{"formula": "O vacancy near the interface of amorphous Al2O3 on single-layer WSe2", "case": "a-Al2O3 side, 4.8 Å from interface 1, site with 3 Al nearest neighbors", "xc": "HSE06+D3(BJ)", "remark": "one site in one model", "net spin moment, q = 0 [μ_B]": 0.00, "closest Al–Al distance across the vacancy at charge 0 [Å]": 2.70}
{"formula": "amorphous GeSe2", "case": "reaction Ge-Se + H2S → Ge-SH + H-Se of one molecule with one Ge-Se bond, at one 2.39 Å bond picked as typical, with the attacked Ge bonded to 4 Se, and the leaving Se to 2 Ge at an angle of 80° to the bond", "xc": "PBE0-D3(BJ) on r2SCAN+rVV10 geometries", "remark": "the same calculation in r2SCAN+rVV10 missed its lab check on reaction energies; a learned potential made the glass", "net reaction energy E_rxn (reference: molecule in vacuum and empty glass matrix, negative values favorable) [eV]": 0.32}